Task: estimate the r2SCAN molecular dynamics result for one impact of a neutral 25 eV Cl atom on bare silicon (100) with p(2×2) dimer buckling (arriving at 90° to the surface plane, directed at a point 0.1 Å from the highest silicon atom, line of approach 0.10 Å from top Si and 1.82 Å from Si 1.4 Å down from the top, target at 0 K) (remark: not checked against measurements; one trajectory, not a mean).
Answer: relaxed depth of the Cl that stays (below the host's highest atom, negative above it) 0.100 Å, number of the slab's bonds left broken (between the atoms that remain, after relaxing) 13 and number of new bonds in the slab (between the atoms that remain, after relaxing) 17

Q: What does r2SCAN molecular dynamics give for one impact of a neutral 5 eV Cl atom on bare Cu(111) slab (arriving at 90° to the surface plane, directed at a point 0.1 Å from the highest copper atom, line of approach 0.10 Å from top Cu and 1.36 Å from Cu 2.1 Å down from the top, target at 0 K) (remark: not checked against measurements; one trajectory, not a mean)?
A: The relaxed depth of the Cl that stays (below the host's highest atom, negative above it) is -1.9 Å and the number of the slab's bonds left broken (between the atoms that remain, after relaxing) is 0.00.